Calculated properties

RPBE//rev-vdW-DF2 run on O-transfer step from adsorbed CH₂CO to the Mo(110) surface, CH₂CO* → CH₂C* + O* finished: transition-state energy relative to the adsorbed reactant = 0.54 eV, TS energy vs. gas-phase reactant = -1.31 eV
rev-vdW-DF2 run on cyclo[C(CH(CH₃)₂)CH₂CH₂CH(CH₃)CH₂CH₂]* → cyclo[C(CH(CH₃)₂)CH₂CH₂CH(CH₃)CH₂CH]* + H* on Ru(10-11) (remark: this method missed its lab check) finished: transition-state energy relative to the adsorbed reactant = 0.07 eV